## low-density amorphous InGaZnO4 (5.53 g/cm³), O atom (bonded to 2 In, 1 Ga and 1 Zn; 2.96 Å from the defect) at interstitial H (charge -1; as H on metal; nearest metals In at 1.9 Å, In at 2.3 Å, Ga at 3.2 Å, In at 3.2 Å and In at 3.3 Å)
r2SCAN meta-GGA results
remark: not checked against measurements; a learned potential made the glass; usually not the lowest form at this charge; without the cell's charged background, about 0.2 eV higher per unit of positive charge; with the core hole its sign may differ
initial-state O 1s binding energy relative to the average for oxygen in the defect-free film: -0.60 eV
initial-state O 1s core-level shift (CLS) from the same atom's binding energy in the pristine structure: -0.19 eV